We ran r2SCAN+rVV10 on CsV2Sb2 in C2/m and found that its mean atomic volume is 27.9 Å3/atom.
When Al3CoO6 in Ia-3 (ion: Cu, by: interstitial, directions: 1) is calculated with HSE06 (on a learned potential's structures, which DFT didn't relax again where its forces were small, with any size correction from that potential's own relaxations, and in HSE06's lattice), the lowest barrier to long-range interstitial Cu migration with the HSE06 hybrid functional is 1.61 eV.
When BO4V in I-4 is calculated with PBEsol, the shear modulus is 20 GPa and the elastic modulus (E) is 44 GPa.
When As17PtSi18V18 in P4mm is calculated with r²SCAN, the calculated Eg is 0.00 eV.
We ran HSE06 on barium tungstate in P2_1/c and found that its mean atomic volume is 15.2 Å3/atom.
When magnesium orthotellurate in R-3 is calculated with r²SCAN, the crystallographic density Dx is 4.50 g/cm^3, the ΔE vs. competing phases is -50 meV/atom and the E_coh is 4.79 eV per atom. Measurements on it find a density of 4.47 g/cm³ (rhombohedral Mg3TeO6 type, X-ray density).
When MgCdSi2As4 in I-4 is calculated with r2SCAN+rVV10, the crystallographic density Dx is 4.38 g/cm^3, the ΔE vs. competing phases is -2 meV/atom and the E_coh is 3.43 eV per atom.
We ran r²SCAN on Cr2N5Ti2 in C2/m and found that its bulk modulus B is 217 GPa.
When interstitial H in NiZnAs in P-43m is calculated with r²SCAN, the H–host binding energy for a single guest atom is -1.07 eV, the lattice volume expansion due to a single hydrogen interstitial is 6.5 Å^3 and the change in total magnetic moment of the cell on adding one H atom is 0.00 Bohr magnetons.
We ran r²SCAN on N3ScTi5 in C2/m and found that its mean atomic volume is 13.1 Å3/atom.
We ran r2SCAN+rVV10 on H4P2Sr3 in C2/m and found that its crystallographic density Dx is 3.13 g/cm^3 and its E_coh is 3.28 eV per atom.
We ran r²SCAN on the (102) surface of BaUO4 in Pbcm and found that its γ_surf is 0.73 J m⁻².
When Zr2NS2 in P-3m1 is calculated with r²SCAN, the net magnetic moment μ is 0.00 Bohr magnetons per atom.
We ran r2SCAN+rVV10 on W4NiSi8P16 in R3m and found that its bulk modulus B is 83 GPa.
We ran r²SCAN on BaSrSi3O8 in P21/c and found that its formation energy per atom is -3.19 eV per atom.
When As15CdGa15Po in Cm is calculated with HSEsol, the mean atomic volume is 23.1 Å3/atom.
We ran r²SCAN on Pt5Si4 in P-3m1 and found that its crystallographic density Dx is 12.48 g/cm^3, its ΔE vs. competing phases is 166 meV/atom, its E_coh is 5.78 eV per atom and its N(EF) is 0.48 per eV per atom.
We ran LDA on C4Hf7MgN4 in R3m and found that its shear modulus is 196 GPa and its elastic modulus (E) is 470 GPa.
When In2GaAlAs4 in Pc is calculated with r²SCAN, the bulk modulus B is 65 GPa.
When HfGeO4 in I41/a is calculated with r2SCAN+rVV10, the splitting between the lowest and next conduction bands at the conduction band minimum is 0.79 eV, the minimum splitting between the top two valence bands near the VBM is 0.00 eV, the hole effective mass in the lightest direction is 2.30 m_0, the largest principal effective mass of holes is 30.52 m_0, the absolute VBM offset between spin channels is 0.00 eV and the separation ΔE between the top valence band and the next lower band at the hole band edge is 0.00 eV.
When Ti4NbSe8 in P-3m1 is calculated with r²SCAN, the net magnetic moment μ is 0.21 Bohr magnetons per atom.
When Ge2Mo2NbTe5 in I-42m is calculated with r2SCAN+rVV10, the shear modulus is 81 GPa and the elastic modulus (E) is 196 GPa.
When Al2GeMgTe3Zn in Pc (carriers: holes) is calculated with HSE06, the HSE06 hole effective mass along the lightest direction is 0.23 m_0, the HSE06-calculated hole mass mh along the highest-mass direction is 2.42 m_0, the assured hole density-of-states effective mass (HSE06) is 0.47 m_0, the Nv*K* for holes (HSE06) is 1.3, the assured valence-band Fermi surface complexity factor Nv*K* from HSE06 is 1.3 and the HSE06 minimum direct VB1–VB2 splitting near the VBM is 0.15 eV.
We ran RPBE on CdI in P-3m1 (compare: mixture) and found that its volume calculated with the RPBE functional is 50.48 Å3/atom and its energy of formation E_f at the RPBE level is -0.493 eV per atom.